DFT results

| Formula | System | Method | Remark | Binding energy (positive if bound) relative to interstitial H 5.6 Å into the amorphous HfO2 (Fermi level at mid-gap of amorphous InGaZnO4) [eV] |
|---|---|---|---|---|
| an O vacancy with added H near the interface of amorphous HfO2 on amorphous InGaZnO4 | 1.1 Å into the amorphous HfO2 from interface 1 | r2SCAN meta-GGA | one site in one model; a nearby site is lower; a lower state of another sort isn't counted; a lower structure may be missing; the passivant doesn't stay bonded at the defect; binding against interstitial H probably comes from the glass's unlike sites, not an attraction; includes a wider rearrangement of the stack; not checked against measurements | 2.04 |